DFT results

| Formula | Space group | Case | Method | Remark | Result |
|---|---|---|---|---|---|
| MgCd2STe2 | No. 156 | - | DFT-PBEsol | - | calculated smallest direct gap 0.444 eV |
| CrGaSe3 | No. 36 | - | PBEsol+DMFT | - | largest lasting moment of a d shell in the paramagnet 3.244 μB; largest instantaneous moment of a d shell 3.443 μB |
| Ta3In | No. 223 | neutral Ta antisite on the In site, 32-atom cell | DFT-r2SCAN | - | density of states within about 0.4 eV of the Fermi level 1.036 states/eV per atom |
| ζ′-Au5Sn | - | - | DFT-HSE06 | - | density of states within about 0.4 eV of the Fermi level 0.236 states/eV per atom |
| NaAu3TiTe4 | P-43m | - | DFT-HSE06 | - | lattice constant a 6.500 Å |
| RbAu2AsS4 | No. 23 | - | PET-OMAD-S+D3(BJ) (machine-learned potential) | doubtful: it relaxed to a cell whose proportions differ from the given one's by over 8% | formation energy -0.4 eV per atom |
| CaPbGeO4 | Fdd2 | - | DFT-r2SCAN | doubtful | electron effective mass 1.42 electron masses |
| CuPN2 | I-42d | Ru substituting for Cu, 1 in 8 | DFT-r2SCAN | - | lattice constant a 4.491 Å; lattice constant c 7.709 Å; mean distance from the doped site to its 4 nearest neighbours 2.182 Å; change in volume per atom 1.571 % |
| Ta2Ni5 | No. 72 | - | EAM (force field) | - | volume 13 Å³ per atom |
| Ba2AlSnAs | No. 11 | - | revPBE0 | - | calculated band gap 1.2 eV |
| VNi3 | No. 59 | (100) slab, 4.0 Å film | DFT-r2SCAN | - | mean distance to the nearest neighbour 2.333 Å; distance between the film's outermost nuclei 2.072 Å; shortest distance between two atoms 2.325 Å |
| Au2CuSn3 | No. 182 | - | r2SCAN+D3(BJ) | - | density of states within about 0.4 eV of the Fermi level 0.330 states/eV per atom |
| Pt5NiGe4 | No. 38 | neutral Pt-site vacancy (site 1 of 3), 30-atom cell, from the pure elements | DFT-PBEsol | - | formation energy 1.0 eV |
| PtAg5 | No. 189 | (10-10) slab, 8.5 Å film | PET-OMAD-S (machine-learned potential) | - | surface energy 1.2 J/m² |
| Cs2InF5 | No. 123 | neutral F-site vacancy (5-fold site), 32-atom cell | DFT-HSE06 | - | mean outward shift of the defect site's first shell of neighbours -0.187 Å; largest shift of a host atom 0.187 Å |
| kesterite Cu2ZnSnSe4 | - | Ga replacing Cu (site 1 of 2), 1 in 8 | AM05 | - | calculated gap between filled and empty levels 0.000 eV |